Simulation summary

Q: What does DFT (LDA) give for trigonal Cu2CaAsSb (P3m1, #156) (remark: doubtful: it includes the strain energy of another functional's geometry)?
A: The formation energy is -0.37 eV per atom.

Task: estimate the DFT-r2SCAN result for tetragonal SnPtRhSc (I-4m2, #119).
Answer: formation energy -0.93 eV per atom

Task: estimate the r2SCAN+D3(BJ) result for orthorhombic SbN2F5 (Immm, #71).
Answer: formation energy -1.82 eV per atom

Task: estimate the DFT-PBEsol result for monoclinic NiGe2 (C2/m, #12).
Answer: formation energy -0.18 eV per atom